Calculated properties

r2SCAN with a full core hole gives an O atom (of a hydroxyl; neighbours Zn at 2.09 Å (which has 4 O), In at 2.18 Å (5 O), In at 2.23 Å (5 O); H at 1.027 Å; 1.03 Å from the defect) at interstitial H (charge +1; as a hydroxyl; nearest metals In at 2.4 Å, In at 2.6 Å, Zn at 2.8 Å, Zn at 2.8 Å and Ga at 2.8 Å) in a-InGaZnO4 cooled at a rate of 270 × 10¹² K/s (broadened by 1 eV, energy scale aligned to the experimental peak of ZnO) (remark: not checked against measurements; a learned potential made the glass) a peak cross-section of the O K-edge absorption (1st of 3 peaks) of 0.69 Mb, a peak cross-section of the O K-edge absorption (2nd of 3 peaks) of 1.03 Mb and a peak cross-section of the O K-edge absorption (3rd of 3 peaks) of 0.43 Mb.